Calculated properties

| compound | space group | system | method | remark | CBM depth below vacuum [eV] | observed |
|---|---|---|---|---|---|---|
| InCuS2 | R3m | (11-20) surface plane, thickness t = 7.8 Å | HSE | - | 4.17 | InCuS2 (chalcopyrite, I-42d): electron affinity = 4.04 eV |
| SiN2 | Pa-3 | (001) surface plane, thickness t = 8.9 Å | HSEsol | - | 1.94 | - |
| Cr3Ca2O8 | C2/m | (110) surface plane, thickness t = 15.3 Å | HSE | doubtful: the cells may be in different spin or electronic states, so their differences needn't come from the stated change | 4.31 | - |
| InCsBr3 | P-1 | (001) surface plane, thickness t = 8.7 Å | r²SCAN | - | 2.67 | - |
| WHfS4 | P2_1 | (100) surface plane, thickness t = 11.3 Å | HSE03 | - | 5.03 | - |
| LiHTe | Pmc21 | (110) surface, 3.7 Å film | GGA-PBEsol | - | 2.11 | - |
| Sn3S4Se2 | C2/m | sheet, 1 layer | rev-vdW-DF2 | - | 5.44 | - |
| RbLi2BiCl6 | R-3 | (11-20) surface, 6.6 Å film | GGA-PBEsol | doubtful: the cells may differ in a second way, such as a distortion that only some of them made, so their differences needn't come from the stated change | 3.46 | - |
| NiBa2F6 | - | (0001) thin film, around 9 Å in thickness, indices relative to the ordered structure's axes | r²SCAN | - | 0.95 | - |
| Ba2Si | Pnma | (010) surface, 7.9 Å film | HSE | doubtful | 2.05 | - |
| VMgI4 | - | Va_I^{0} (next to 1 Mg and 2 V) in a sheet, 36-atom supercell | r²SCAN | - | 3.30 | - |
| SnMgAt4 | C2/m | ultrathin sheet, 1L | DFT-LDA | - | 3.69 | - |
| half-Heusler BiNiSc | - | (110) surface plane, thickness t = 4.4 Å | HSE | - | 3.18 | - |
| CdCa2I6 | C2/m | ultrathin sheet, 2L | HISS | - | 3.48 | - |
| Al3InP2As2 | Cm | (010) surface plane, thickness t = 6.0 Å | DFT-LDA | - | 5.04 | - |
| ScSb5Se6Te3 | Cm | ultrathin sheet, 1L | r2SCAN+rVV10 | doubtful | 3.79 | - |
| CuSbTe | Pnma | (110) surface plane, thickness t = 8.2 Å | DFT-LDA | - | 4.46 | - |
| GaInBSb3 | Imm2 | (100) surface plane, thickness t = 4.1 Å | r²SCAN | - | 3.94 | - |
| Nb3SBr7 | P3m1 | ultrathin sheet, 1L | optB88-vdW | doubtful | 5.27 | - |
| orthorhombic ZnGeN2 | Pna2_1 | (010) surface plane, thickness t = 9.6 Å | LAK | - | 4.10 | - |
| BiSrO2Br | P2_1/m | (010) surface plane, thickness t = 4.2 Å | r2SCAN+D3(BJ)-ATM | - | 2.71 | - |
| In2ScN3 | Immm | (010) surface plane, thickness t = 11.6 Å | HSEsol | - | 3.00 | - |
| SrSeO3 | P21/m | (001) surface, 12.5 Å film | WC | - | 1.54 | - |
| TlCdCsCl6 | P312 | (11-20) surface plane, thickness t = 13.6 Å | HISS | - | 4.75 | - |
| ZnTe | R-3m | ultrathin sheet, 2L | DFT-LDA | - | 3.85 | ZnTe (zincblende, F-43m): electron affinity = 3.53 eV (300 K) |
| Au2RbPSe4 | I222 | (001) surface plane, thickness t = 13.1 Å | r²SCAN | - | 3.62 | - |
| Bi2Te3 | - | v_Te^{0} (site 3 of 3) in a sheet, 30-atom supercell | r2SCAN+D3(BJ) | - | 4.11 | - |
| CdBaO2 | Pnma | (001) surface plane, thickness t = 11.9 Å | GGA-PBEsol | - | 3.94 | - |
| Al2Ga4AsSb5 | C2 | (100) surface plane, thickness t = 19.2 Å | GGA-PBEsol | - | 4.19 | - |
| Ag2B2SSe3 | C2 | (100) surface plane, thickness t = 4.5 Å | HLE17 | - | 5.14 | - |
| Y2Se3 | Fddd | (001) surface, 18.1 Å film | SG4 | - | 3.63 | - |
| Ga4In2Te5Se | - | ultrathin sheet | TASK | doubtful | 3.03 | - |